* niobium molybdenum telluride (NbMoTe4) (P-6m2, hexagonal), H_i⁰, 24-atom cell, from the pure elements: r2SCAN meta-GGA (remark: doubtful: it includes the strain energy of another functional's geometry) formation energy -0.82 eV
* ordered InSb0.75As0.25 (P-43m, cubic), As_Sb⁰, 32-atom cell, from the pure elements: DFT-LDA (remark: doubtful: it includes the strain energy of another functional's geometry) formation energy 0.03 eV
* PdCu3 intermetallic (P4/mmm, tetragonal), V_Cu⁰ (site 1 of 2), under -2% of biaxial strain in the (001) plane, 32-atom cell, Pd-rich: SevenNet-0 (machine-learned potential) formation energy 0.73 eV
* HfZrGe2S2 (P4mm), neutral S-on-Ge antisite, 24-atom cell, from the pure elements: GGA-PBE formation energy 0.24 eV
* ordered Hf0.5Zr0.5N (P-3m1, trigonal), V_N⁰ (next to 3 Hf and 3 Zr), 32-atom cell, from the pure elements: DFT-LDA formation energy 4.25 eV
* ordered Ga0.5Al0.5N (P3m1, trigonal), H_i⁰, 36-atom cell, from the pure elements: WC (remark: doubtful: it includes the strain energy of another functional's geometry) formation energy 3.08 eV
* MgV2O6 (Amm2), neutral O vacancy (2-fold site), 36-atom cell, from the pure elements: PW91 (remark: doubtful: it includes the strain energy of another functional's geometry) formation energy 4.96 eV
* GeHfO4 (Cmmm, orthorhombic), V_Hf⁰, under -0.8% of biaxial strain in the (010) plane (on the ordered crystal's own axes), 24-atom cell, from the pure elements: RPBE (remark: doubtful: it includes the strain energy of another functional's geometry) formation energy 14.15 eV
* iron nickel boride (FeNiB2) (Pmn21, orthorhombic), V_Fe⁰, 32-atom cell, from the pure elements: optB88-vdW (remark: doubtful: it includes the strain energy of another functional's geometry) formation energy 1.42 eV
* InAlAsBi (Pm), neutral In-on-Al antisite (site 1 of 2), 32-atom cell, from the pure elements: PW91 (remark: doubtful: it includes the strain energy of another functional's geometry) formation energy 0.31 eV
* Be24HfMn intermetallic (C2/m, monoclinic), V_Be⁰ (site 1 of 10), 26-atom cell, from the pure elements: GGA-PBE formation energy 2.10 eV
* Hg2ZnTeS2 (Cm), neutral Te-on-Zn antisite, 30-atom cell, from the pure elements: SevenNet-0 (machine-learned potential) formation energy 1.70 eV
* ordered In0.75Ga0.25P0.25Sb0.75 (Amm2, orthorhombic), V_Ga⁰, 32-atom cell, from the pure elements: r2SCAN meta-GGA (remark: doubtful) formation energy 2.28 eV
* GeN4Si2 (Pm, monoclinic), V_N⁰ (site 8 of 8), 28-atom cell, from the pure elements: DFT-LDA (remark: doubtful: it includes the strain energy of another functional's geometry) formation energy 6.16 eV
* CSi2 (P3m1, trigonal), C_Si⁰ (next to 4 C), 24-atom cell, Si-rich: DFT-LDA (remark: doubtful: it includes the strain energy of another functional's geometry) formation energy 4.27 eV
* gold oxide (Au2O) (Pn-3m, cubic), V_Au⁰, 24-atom cell, Au-rich: r2SCAN meta-GGA formation energy -0.03 eV